Calculated properties

Calculations on Pb2SeS3 (Pm) with SG4 yield a hole mass (harmonic mean over directions) of 0.345 m_e and a highest zone-centre vibration of the computed cell of 476.6 cm⁻¹.
With r2SCAN+D3(BJ), we obtain for AsP3O4F4 (P1) (remark: doubtful: it relaxed to a cell whose proportions differ from the given one's by over 8%) a hole mass (harmonic mean over directions) of 1.853 m_e, a highest zone-centre vibration of the computed cell of 930.6 cm⁻¹ and an energy of mixing from AsOF and POF in the Cc structure of -3.673 meV/atom.